According to GGA-PBEsol, BaPb3 in R-3m (+1.6% biaxial strain in the (0001) plane, other dimensions held) has a density of states within about 0.4 eV of the Fermi level of 0.503 states/eV per atom, an energy relative to the unstrained cell of 3.737 meV/atom and a mean in-plane stress, positive in tension of 1.168 GPa. According to r2SCAN+D3(BJ)-ATM, C4H10N4O2 in P21/c has a formation energy of -0.25 eV/atom. According to SCAN, LaY3Ge2Mo2O16 in C2 (+3% biaxial strain in the (010) plane) has a calculated band gap of 2.54 eV. At the LAK level, molybdenum mononitride in Pnma, #62 (-0.8% [001] uniaxial strain) shows a density of states within about 0.2 eV of the Fermi level of 0.353 states/eV per atom. According to r²SCAN, MgZnSn2P4O16 in C2/m, #12 has an electron effective mass of 0.49 m_e. According to SCAN, the barium zirconium nitride Ba2Zr2N5 in P4/mmm, #123 (fixed Ba2Zr2O5 cell) has a density of states within about 0.2 eV of the Fermi level of 0.801 states/eV per atom. At the SevenNet-l3i5 (machine-learned potential) level, the Cr-Rh-Ru compound CrRh6Ru in P4/mmm, #123 (remark: without LO-TO splitting) shows a highest zone-center phonon of 212 cm-1. At the HSE level, Zr2FeIr2CoAl2 in P-4m2, #115 (ε = +1.5% along [001], all other strain components zero) shows a density of states within about 0.2 eV of the Fermi level of 0.111 states/eV per atom, a spin polarisation near the Fermi level of 99.99 % and a largest spin moment on one atom of 1.627 μB.